compound & case & method & remark & EA (bulk band edge, mean of both faces) [eV] \\
\hline
substrate-free ZrO$_{2}$ film with a thickness of 6 cation layers, cut parallel to the (100) plane of the polar Pca21 crystal & bare slab, polar direction along c & r²SCAN+rVV10 & not checked against measurements; the k-mesh can miss a band edge & 3.40 \\